- Al3P2As (space group I-4m2, tetragonal): DFT (PBE) (remark: without LO-TO splitting) top optical phonon 430 cm-1